Computed values

BPSG oxide with atomic ratios B/Si = 3/14 and P/Si = 2/14 (simulation cell Si₂₈B₆P₄O₇₅), reaction P=O + H2O → P(OH)-OH of one molecule with one P=O bond, at one 1.45 Å bond picked as typical, with the attacked P bonded to O at 1.45, O at 1.57, O at 1.57 and O at 1.58 Å, and the double bond's O to P at 1.45 Å, the 2nd of 2 such, in the product; r²SCAN+rVV10 (remark: the glass is a bond-switching model); distance from the attacked P to the double bond's O: 1.59 Å; distance from the attacked P to the molecule's O: 1.67 Å; distance from the molecule's O to the transferred H: 2.04 Å; distance from the double bond's O to the transferred H: 0.97 Å
phosphosilicate glass (P/Si molar ratio 0.125, simulated as Si₃₂P₄O₇₄), reaction P=O + NH3 → P(NH2)-OH of one molecule with one P=O bond, at one 1.45 Å bond picked as typical, with the attacked P bonded to 4 O, and the double bond's O to 1 P, with the molecule beside it, before it reacts; r²SCAN+rVV10 (remark: the glass is a bond-switching model); distance from the attacked P to the double bond's O: 1.45 Å; distance from the attacked P to the molecule's N: 5.48 Å; distance from the molecule's N to the transferred H: 1.02 Å; distance from the double bond's O to the transferred H: 5.17 Å